DFT results

| compound | symmetry | functional | result |
|---|---|---|---|
| Pb<sub>7</sub>TeO<sub>13</sub> | R3m, #160 | DFT (r2SCAN) | m<sub>n</sub>* parallel to the (001) plane 0.47 mₑ; electron effective mass m<sub>e</sub>* along the c direction 0.70 mₑ |
| ZnSnF<sub>6</sub> | R-3, #148 | DFT (r2SCAN) | m<sub>n</sub>* parallel to the (001) plane 0.57 mₑ; electron effective mass m<sub>e</sub>* along the c direction 0.51 mₑ |
| Rb<sub>2</sub>MnBr<sub>3</sub>Cl | Ama2, #40 | r²SCAN+U+rVV10 | electron effective mass m<sub>e</sub>* along the c direction 0.38 mₑ; a-axis electron effective mass 0.38 mₑ; electron effective mass along [010] 0.40 mₑ |
| Sr<sub>3</sub>LaMnCrO<sub>8</sub> | Amm2, #38 | r²SCAN+U | electron effective mass along [010] 0.46 mₑ; a-axis electron effective mass 0.49 mₑ |
| Na<sub>5</sub>SrTaP<sub>4</sub> | Cc, #9 | DFT (r2SCAN) | m<sub>e</sub>* at 11° from [101] 0.55 mₑ; electron effective mass along [010] 0.92 mₑ; m<sub>e</sub>* at 3° from [10−1] 1.8 mₑ |
| C<sub>12</sub>H<sub>6</sub>Br<sub>2</sub>Cu<sub>2</sub>FeN<sub>8</sub> | C2/c, #15 | r²SCAN+rVV10 | electron effective mass along [010] 2.5 mₑ; m<sub>e</sub>* at 18° from [10−1] 3.7 mₑ; m<sub>e</sub>* at 19° from [101] 13 mₑ |
| Mg<sub>30</sub>MnCrO<sub>32</sub> | P4/mmm, #123 | r²SCAN+U | m<sub>n</sub>* parallel to the (001) plane 22 mₑ |
| Ruddlesden-Popper K<sub>3</sub>Ni<sub>2</sub>F<sub>7</sub> | - | r²SCAN+U | m<sub>n</sub>* parallel to the (001) plane 2.9 mₑ |